First-principles data

Crystal; Symmetry; Case; Method; Remark; Surface formation energy [J/m2]; lab value
yttrium niobate(001) surface; #13; 5.3 Å thick film; PBEsol; -; 0.9; -
rutile titanium dioxide(110) surface; #136; 9.7 Å thick film; PBEsol; -; 0.9; TiO2 (rutile, P42/mnm): mean surface energy = 2.2 J/m² (surface enthalpy)
strontium lanthanum gallate(100) surface; #107; 5.8 Å thick film; LAK; doubtful: it includes the strain energy of another functional's geometry; 1.3; -
PdNiGe(001) surface; #129; 6.2 Å thick film; PET-MAD-S 1.6 (machine-learned potential); -; 1.2; -
β-silicon nitride(0001) surface; -; 5.9 Å thick film; PBE; -; 2.6; Si3N4 (phase not stated): mean surface energy = 1.8 J/m² (powder, clean, not oxidised)
ordered W₀.₅Mo₀.₅Si₂(100) surface; #12; 7.9 Å thick film; PBE; -; 2.4; -
α-diplatinum silicide(101) surface; -; 9.9 Å thick film; PBE; -; 1.2; -
RuRh₅(100) surface; #12; 11.3 Å thick film; PBEsol; -; 2.7; -
Ti2HfCN2; P-3m1; (10-10) surface, 5.4 Å film; SevenNet-l3i5 (machine-learned potential); -; 2.6; -
InAlNSb(112̄0) surface; #160; 3.8 Å thick film; LDA; -; 0.4; -
TaGeSi(001) surface; #5; 20.0 Å thick film; PBEsol; -; 2.2; -
MnCo(112̄0) surface; #187; 3.7 Å thick film; WC; doubtful: it includes the strain energy of another functional's geometry; 3.9; -